DFT-r2SCAN predicts that a neutral Co vacancy in HfCoAl5 (P4/mmm) (28-atom cell) has a mean radial displacement of the defect's first coordination shell (positive outward) of -0.019 Å and a maximum host-atom displacement Δr_max of 0.032 Å. PBEsol+DMFT gives a substitutional copper impurity at the aluminum site (next to 3 C) in Al₆C₃N₂ (R3̄m) (4.17% Cu) a largest long-lived d-shell local moment in the paramagnetic state of 0.028 μB and a highest instantaneous on-site magnetic moment of the d electrons of 0.568 μB. DFT-HSE06 predicts that the (110) surface of La3Zn2Al (P4/mmm) (10.4 Å film) (remark: doubtful: it includes the strain energy of another functional's geometry) has an E_surf of 0.8 J/m². PET-OMat-S (machine-learned potential) predicts that Fe₄Pt₅ (I4/mmm) has a mean atomic volume of 14 A^3/atom. DFT-HSE06 gives a substitutional sulfur impurity at the oxygen site (site 2 of 3) in Mn₄SnO₈ (C2/m) (1 in 16) (remark: not the ground state) a computed widest gap in the density of states around E_F of 2.314 eV, a computed HOMO-LUMO energy gap ΔE_HL of 2.314 eV, a total spin moment per cell of 32 μB and a max. atomic spin moment m_s of 3.533 μB. PBEsol+SOC gives a (100)-oriented FePdNi surface (I4mm) (6.5 Å film) an electron work function of 4.4 eV. DFT-PBEsol gives a neutral vacant carbon site (site 4 of 4) in Ti₅NbAl₂C₄ (P3m1) (48-atom cell) a DOS within ~0.4 eV of E_F of 0.375 states/eV per atom. DFT-r2SCAN gives HfMoN (P4/nmm) a DOS within ~0.4 eV of E_F of 0.379 states/eV per atom. DFT-HSE06 predicts that a (100)-oriented La₃Ni₂Ge₂ surface (Immm) (8.5 Å film) (remark: doubtful: it includes the strain energy of another functional's geometry) has an E_surf of 1.1 J/m². PBEsol+U gives a substitutional nickel impurity at the germanium site in alpha-quartz GeO₂ (11.1% Ni) a total spin moment per cell of 4 μB and a max. atomic spin moment m_s of 2.123 μB. PET-OMat-S (machine-learned potential) gives a substitutional zinc impurity at the silicon site in CaNi₃Si₂ (P6/mmm) (1 in 12) a substitution energy E_sub of 0.8 eV. DFT-PBEsol gives a neutral C vacancy (site 2 of 2) in Hf6ZrC3N4 (C2/m) (42-atom cell) a DOS within ~0.4 eV of E_F of 0.241 states/eV per atom. DFT-r2SCAN gives a substitutional bismuth impurity at the tin site in Sr₂SnO₄ (P4₂/ncm) (1 in 4) a substitution energy E_sub of 3.4 eV. DFT-PBEsol gives a substitutional manganese impurity at the rhodium site in KRhTe₂ (R3m) (1 in 7) a substitution energy E_sub of 0.9 eV. HSE12 predicts that an atomically thin sheet of Ti₂PdS₆ (P1̄) (1 layer) has an ionisation energy of 6.4 eV. DFT-PBEsol gives the (100) surface of Ge2Si (P2/m) (10.3 Å film, hydrogen-capped) an EA of 3.5 eV. PET-MAD-S 1.6 (machine-learned potential) predicts that a substitutional gallium impurity at the zinc site in MgSc₂Zn (P4mm) (1 in 8) has a substitution energy E_sub of -0.3 eV. rSCAN gives a (100)-oriented BaGaAl surface (P4/nmm) (11.1 Å film) a computed bandgap energy of 0.0 eV. r2SCAN+rVV10 predicts that a (100)-oriented Co₄Ni₅ surface (I4/mmm) (14.7 Å film) (remark: doubtful: it includes the strain energy of another functional's geometry) has an E_surf of 2.9 J/m². TM gives B2 CoAl a DOS within ~0.4 eV of E_F of 0.458 states/eV per atom. DFT-HSE06 predicts that a (112̄0)-oriented Ba₄CaTe₅ surface (R3̄m) (4.8 Å film) has an ionisation energy of 4.9 eV. PBEsol+DMFT gives a neutral Ga-on-Mn antisite in MnCo3Ga2 (Cmmm) (24-atom cell) a largest long-lived d-shell local moment in the paramagnetic state of 3.448 μB and a highest instantaneous on-site magnetic moment of the d electrons of 3.627 μB. r2SCAN+D3(BJ) predicts that TaMo₃Se₈ (Pmm2) has a DOS within ~0.4 eV of E_F of 0.297 states/eV per atom. BEEF-vdW gives a substitutional molybdenum impurity at the titanium site (site 2 of 2) in Zr₄Ti₃N₇ (P1̄) (1 in 6) (remark: doubtful: it includes the strain energy of another functional's geometry) a substitution energy E_sub of 2.8 eV.